the reaction 3 IrF6(g) + 11/2 SiH2Cl2(g) → Ir3Si(s) + 9/2 SiF4(g) + 11 HCl(g) was studied in rev-vdW-DF2 (remark: this method missed its lab check, putting depositions too far uphill), where its reaction energy (electronic) equals -34.04 eV, its reaction free energy at 200 °C with each gas at 1 bar equals -38.12 eV, its reaction free energy at 300 °C with each gas at 1 bar equals -38.93 eV and its reaction free energy at 400 °C with each gas at 1 bar equals -39.75 eV.

the reaction 1/2 Co2(CO)8(g) + 4 SiH2I2(g) → CoSi2(s) + 2 SiI4(g) + 4 CO(g) + 4 H2(g) was studied in RPBE//rev-vdW-DF2 (remark: this method missed its lab check, putting depositions too far uphill), where its reaction energy (electronic) equals 1.66 eV, its reaction free energy at 200 °C with each gas at 1 bar equals -1.68 eV, its reaction free energy at 300 °C with each gas at 1 bar equals -2.30 eV and its reaction free energy at 400 °C with each gas at 1 bar equals -2.93 eV.

Within optB88-vdW//rev-vdW-DF2, the molybdenum growth reaction MoF5(gas) + 5/4 SiH4(gas) → Mo(solid) + 5/4 SiF4(gas) + 5/2 H2(gas) (remark: this method missed its lab check, putting depositions too far uphill) is found to have a reaction energy (electronic) of -5.67 eV, a reaction free energy at 200 °C with each gas at 1 bar of -6.19 eV, a reaction free energy at 300 °C with each gas at 1 bar of -6.29 eV and a reaction free energy at 400 °C with each gas at 1 bar of -6.39 eV.

the reaction Ni(PF3)4(g) + 2 SiH3CH3(g) → NiSi2(s) + 4 PF3(g) + 2 H2(g) + 2 CH4(g) was studied in RPBE//rev-vdW-DF2 (remark: this method missed its lab check, putting depositions too far uphill), where its reaction energy (electronic) equals -0.15 eV, its reaction free energy at 200 °C with each gas at 1 bar equals -3.51 eV, its reaction free energy at 300 °C with each gas at 1 bar equals -4.15 eV and its reaction free energy at 400 °C with each gas at 1 bar equals -4.79 eV.